DFT results

According to r²SCAN+rVV10, the band of the bend of CH bonded to two C, Ir and Ru (mixed with the C-C stretch of CH bonded to two C and Ru; wag of CH2 bonded to C and Ir; the highest in wavenumber of 3 such; one mode per cell) at the reacting site after the step Ru(EtCp)2 → C14H17Ru* + H* (Ru(EtCp)2 dissociates at a C-H bond of an ethyl's CH3) on pristine Ir(111) (cell area 1.0 nm²) (remark: not checked against measurements; the product may have lower forms) has an infrared intensity per cell for polarization perpendicular to the surface of 1.1 km/mol.
According to r²SCAN-D4//ωB97X-D3(BJ), the gas-phase dissociative ionization e⁻ + SbCl3(NMe3) → SbCl2(NMe3) + Cl⁺ + 2 e⁻ (remark: not checked against measurements) has a 0 K thermochemical threshold energy of 16.53 eV.
At the rev-vdW-DF2//r²SCAN+rVV10 level, the reaction GaCl2* + H* → GaCl* + HCl(g) (elimination from an adsorbed fragment; the group's Cl leaves with the other site's H) at two bonded surface atoms (Ga-H and N-GaCl2) on otherwise clean GaN(10-10) surface (1.32 nm² surface cell) (remark: not checked against measurements; the products lie above the transition state; the saddle covers only part of the step; the surface rearranged as it relaxed) shows an activation energy barrier (E$_a$) of 0.68 eV and an energetic span δE, max(E$_j$ − E$_i$) with state j after state i, desorption included of 1.56 eV.
At the DD-r²SCAN level, As on Si's site next to interstitial Cl in diamond cubic Si in Fd-3m (net spin 0 μB at charge +2 and 1 μB at charge +1) (remark: one charge is never the lowest (negative U); the pair isn't bound at some charges) shows a generalized coordinate change ΔQ, charge states +2/+1 of 1.95 amu^½ Å and a ΔR$_{max}$ between charge states +2 and +1 of 0.28 Å.
According to r²SCAN ΔSCF on r²SCAN+rVV10 geometries, a C atom (bonded to 3 H and N; C-N 1.45 Å; one of 7 alike) of intact adsorbed Zr(NMe2)4 on clean m-HfO$_2$(-111) (coverage = 0.76/nm2) (remark: its lab check passed, but had no case like this) has a BE(C 1s) relative to E$_{vac}$ of the surface prior to adsorption (single-line experimental calibration) of 290.59 eV.
According to ωB97X-D3(BJ), the vapor-phase conversion of GeH$_3$Cl and BH$_3$ into GeH$_4$ and BH$_2$Cl by exchange of ligands has a reaction entropy change ΔS at 298 K and a pressure of 1 bar of -0.4 J/(mol K) and a ΔZPE_rxn of 0.2 kJ/mol.
At the r²SCAN ΔSCF on r²SCAN+rVV10 geometries level, an F atom (bonded to B; one of 3 alike) of intact adsorbed BF3 on Si$_{0.5}$Ge$_{0.5}$(100) with every Si–Ge dimer saturated by OH (on Si) and H (on Ge), adjacent dimers in a row oppositely oriented (coverage = 0.82/nm2) (remark: its lab check passed, but had no case like this; one random arrangement of the alloy) shows a BE(F 1s) relative to E$_{vac}$ of the surface prior to adsorption (single-line experimental calibration) of 690.67 eV.
According to DFT-r2SCAN, an O atom (bonded to 2 In and 1 Zn; 2.90 Å from the defect) at interstitial H (charge -1; as a hydroxyl; nearest metals In at 2.4 Å, In at 2.5 Å, Zn at 2.6 Å, In at 2.7 Å and In at 2.8 Å) in a-InZnO (In:Zn = 2:1) (remark: not checked against measurements; a learned potential made the glass; it may ionize in a larger cell; metals trap two of the electrons, and in HSE06 such forms are almost never as stable as charge +1; includes a lasting rearrangement of the glass; without the cell's charged background, about 0.2 eV higher per unit of positive charge; with the core hole its sign may differ) has an initial-state O 1s core-level shift (CLS) from the mean O binding energy in the defect-free film of -0.40 eV and an initial-state O 1s core-level binding energy shift relative to the same atom in the defect-free structure of -0.23 eV.